| formula | space group | system | functional | remark | result |
|---|---|---|---|---|---|
| AgPdAuSn₄ | P2/m, #10 | - | r²SCAN+SOC | - | density of states N(E) averaged over approximately EF ± 0.4 eV 0.364 states/eV per atom |
| Sn₂Ge₃SeTe₄(11-20) slab | R3m, #160 | 4.3 Å thick | rev-vdW-DF2 | - | ionization potential (IP) 4.94 eV |
| Sr₂In₂Al(001) slab | C2/m, #12 | 10.5 Å thick | r²SCAN+rVV10 | - | density of states N(E) averaged over approximately EF ± 0.2 eV 0.488 states/eV per atom |
| Ti₅Ta(10-10) slab | P-62m, #189 | 8.7 Å thick | EAM (force field) | - | surface energy per unit area 1.45 J/m² |
| AgCuNiSn | P21/m | - | DFT (r2SCAN) | - | formation energy from the elements 0.05 eV atom⁻¹ |
| La₃Ru₂Sn₇ | P2/m, #10 | Sb_Sn (site 3 of 4), on 1 of 14 sublattice sites | DFT (PBEsol) | - | substitution energy -0.23 eV |
| Mg₃Y₂Cu | R-3m, #166 | neutral V_Cu, 24-atom simulation cell, with respect to the elemental phases | DFT-LDA | doubtful: it includes the strain energy of another functional's geometry | energy of formation 0.82 eV |
| Cs₂ZrCl₄Br₂ | C2/m, #12 | - | MACE-MPA-0 (machine-learned potential) | - | min. optical phonon freq. at Γ (imag. as negative) 27.08 1/cm |
| Ti₂C | I4₁/amd, #141 | Ru_Ti, on 1 of 16 sublattice sites | optB88-vdW | doubtful: it includes the strain energy of another functional's geometry | substitution energy 1.35 eV |
| Co₂NiAg(100) slab | I4/mmm, #139 | 3.6 Å thick | hybrid DFT (HSE06) | - | density of states N(E) averaged over approximately EF ± 0.2 eV 0.151 states/eV per atom; spin polarization near the Fermi level 82.82 %; largest on-site spin moment 2.251 μ_B |
| Ca₂CoTeO₆ | P2₁/c, #14 | In_Ca, on 1 of 8 sublattice sites | DFT (r2SCAN) | - | substitution energy 4.98 eV |
| VCo2Ga | Fm-3m | - | SCAN | doubtful: the average over energy may be far from the value at the Fermi level itself, and can even change the other way | spin polarization near the Fermi level 76.18 % |
| Ti6CoS2 | P-62m | - | DFT (r2SCAN) | without LO-TO splitting | highest optical phonon frequency at Γ 352 1/cm |
| Mg₆Cd₉Bi₂Se₁₃ | Cm, #8 | well-separated dopants | hybrid DFT (HSE06) | - | calculated largest energy gap near the Fermi level 0.772 eV; calculated energy gap between occupied and unoccupied states 0.772 eV |
| Fe₃Ge | Fm-3m, #225 | Co_Fe (next to 4 Fe and 4 Ge), on 1 of 24 sublattice sites | PBEsol+DMFT | - | largest persistent d-electron local moment in the paramagnet 2.434 μ_B; highest instantaneous on-site magnetic moment of the d electrons 2.667 μ_B |
| Ag₂CuAlSe₄ | I-4, #82 | neutral V_Ag (site 1 of 2), 32 atoms/cell | hybrid DFT (HSE06) | - | density of states N(E) averaged over approximately EF ± 0.4 eV 0.597 states/eV per atom |